Computed values

| compound | space group | case | functional | remark | isotropic hyperfine parameter a for zirconium-91 [MHz] |
|---|---|---|---|---|---|
| ordered Hf0.5Zr0.5O2 | Pc, no. 7 | H interstitial defect complexed with a substitutional W impurity at the Hf site, polar orthorhombic phase, Hf and Zr in alternate (001) planes, charge +1, spin 1, about C1 symmetry, nucleus: Zr with 7 O at 2.03 to 2.27 Å, 3.37 Å from the atom with the most spin | PBEsol on HSE06 geometries | hardly checked against measurements for such a metal; the isotropic part is numerically unsure by about 3 MHz; the isotropic part lacks core polarization | -9.46 |
| m-zirconium(IV) oxide | - | O vacancy defect complexed with a substitutional Nb impurity at the Zr site, charge 0, spin 1/2, on the O site with 4 Zr at a mean 2.21 Å, about C1 symmetry, nucleus: Zr with 6 O at 2.04 to 2.25 Å, 3.46 Å from the atom with the most spin | HSE | hardly checked against measurements for such a metal; the isotropic part is numerically unsure by about 3 MHz; the isotropic part lacks core polarization | 7.45 |
| zircon (ZrSiO4) | - | O vacancy defect complexed with a substitutional N impurity at the O site, charge +2, spin 1/2, about Cs symmetry, nucleus: Zr with 6 O at 2.01 to 2.22 Å and 1 N at 2.28 Å, 2.28 Å from the atom with the most spin | HSE | the isotropic part is numerically unsure by about 3 MHz; the isotropic part lacks core polarization | 10.1 |